Calculated properties

(101) face of alpha-cristobalite SiO2 carrying 4.9 hydroxyls per square nanometre as single silanols, C atom (in C7H11HfO2; bonded to 3 C and Hf) of the adsorbed product of the step O-Hf(MeCp)2(OMe)* + H2O → O-Hf(MeCp)(OH)(OMe)* + MeCpH (earlier: Hf(MeCp)2Me(OMe) binds at O-H and loses Me as CH4), surface coverage 0.61 nm⁻² by r2SCAN on r2SCAN+rVV10 geometries (remark: the product may have lower forms) => Bader effective charge of carbon in the ground state -0.22 e, Q_Bader of C (final state, incl. core-hole charge) -1.25 e, screening electrons gained by the adsorbate with the core hole (Bader count, which overstates charge transfer) 0.09
amorphous indium-gallium oxide (3:1 In:Ga), Ga atom (bonded to 4 O; 2.40 Å from the defect) at an O vacancy (charge +2; the missing O was bonded to 2 In and 1 Ga; nearest metals In at 2.1 Å, Ga at 2.4 Å, In at 2.8 Å, In at 3.1 Å and In at 3.5 Å) by r2SCAN (remark: such values missed their lab check; a learned potential made the glass; includes a lasting rearrangement of the glass) => ⁷¹Ga NMR quadrupolar coupling parameter C_Q 18.1 MHz, quadrupole asymmetry parameter η 0.11
Si, defect pair of a Ga substitutional and a Ga substitutional, charge -1, spin 1/2, about D3d symmetry, nucleus: Ga with 3 Si at 2.38 Å and 1 Ga at 2.59 Å, part of the defect and with the most spin, mean of 2 alike by HSE06 (remark: the isotropic part lacks core polarization) => smallest-magnitude principal value of the ⁶⁹Ga hyperfine tensor -33.9 MHz, ⁶⁹Ga principal hyperfine coupling constant (second largest in magnitude) -33.9 MHz, largest-magnitude principal value of the ⁶⁹Ga hyperfine tensor 207 MHz
breakdown of CCHCO already adsorbed on ruthenium (0001) into CHC* and CO* by rev-vdW-DF2 (remark: not checked against measurements) => ΔEr (each adsorbed species calculated separately) -0.53 eV
one extra H2O molecule (intact or dissociated into two OH groups) in amorphous In-Ga-Zn-O (In:Ga:Zn = 4:1:1), at a site beside a void where it rests at charge 0 as two hydroxyls, with O bonded to In at 2.06 Å, In at 2.18 Å, and O bonded to Zn at 1.98 Å, In at 2.10 Å by HSE06 (remark: a learned potential made the glass; not checked against measurements, and a related check on crystals missed; one site in one model; includes a lasting rearrangement of the glass) => energy of two hydroxyls relative to the intact molecule -1.24 eV
gaseous CHFClI, name: chlorofluoroiodomethane by r2SCAN-D4//ωB97X-D3(BJ) (remark: this method's mean absolute error is over its lab check's limit) => vertical ionization energy 9.79 eV
wurtzite Ga0.75Sc0.25N doped with 8.33% Y on the cation sites, fully relaxed, one Ga32Sc12Y4N48 SQS, lowest unconstrained polarization switching pathway found for 48 f.u. by r2SCAN+rVV10 (remark: not checked against measurements) => ΔEsw (switching barrier) 77.5 meV per formula unit
zincblende Al0.67Sc0.33N containing compensating cation vacancies (4.17% of cation sites) and nitrogen vacancies (4.17% of nitrogen sites), relaxed lattice parameters and positions (zero stress), one Al30Sc16N46 SQS, no configurational averaging by r2SCAN+rVV10 (remark: not checked against measurements) => energy above the wurtzite phase 130.6 meV per formula unit
OH-terminated m-ZrO2(-111) (4.5 bridging OH nm⁻²), surface Zr atom (bonded to 6 O, and to Cl of the adsorbate; 1.6 Å below the adsorbate-free surface's top heavy atom; one of 2 alike) beside reacted SiHCl3 (split into Cl2HSi (on O and Zr) and Cl (on Zr)), surface coverage 0.75 nm⁻² by r2SCAN+rVV10 (remark: other products may be lower) => Zr-O bond length (min) 2.03 Å, longest Zr–O bond length 2.32 Å, Zr(surface)-Cl(adsorbate) bond distance 2.83 Å
gaseous RhClBr, name: bromochlororhodium by ωB97M-V//ωB97X-D3(BJ) (remark: not checked against measurements) => vertical ionization energy 10.15 eV, electron affinity (vertical) 3.33 eV, electron affinity (adiabatic) 3.47 eV, anion vertical electron detachment energy (VEDE) 3.58 eV
2H-WSe2, Al dopant on a W site by DD-RSH-CAM (remark: this method missed its lab check) => (0/−1) acceptor level above the valence band 0.54 eV, (0/−1) acceptor level below the conduction band 0.97 eV, (−1/−2) double acceptor level above the valence band 1.04 eV, (−1/−2) double acceptor level below the conduction band 0.46 eV
HF attack on cyclic Si(OH)2O(SiH2O)2 (a molecular model of strained SiO2) in aqueous solution with cleavage of the Si–O bond at Si(OH)2-O, with 3 extra explicit water molecules and 1 M etchant, via an associative route by LC-ωPBE-D3(BJ)/SMD//B3LYP-D4 (remark: this method missed its lab check) => G(reactant complex) − G(separated reactants) at 25 °C 19.5 kJ/mol, G_rel of the 1st TS (Si–F formation with 2-fold H transfer, 25 °C, separated reactants as reference) 52.7 kJ/mol, Gibbs free energy of the intermediate (adduct) relative to the separated reactants at 25 °C 49.9 kJ/mol, ΔG of the product complex vs. separated reactants (25 °C) 3.6 kJ/mol